{"formula": "Na3CrH6", "sg": "C2/m", "xc": "B3LYP", "largest local spin magnetic moment μ_spin [μ_B]": 2.058, "median photon energy of the optical transitions [eV]": 8.723}
{"formula": "MgSe", "sg": "R-3m", "xc": "PBEsol", "theoretical energy band gap [eV]": 2.32, "experiment": "MgSe (zincblende, F-43m): band gap = 4.0 eV"}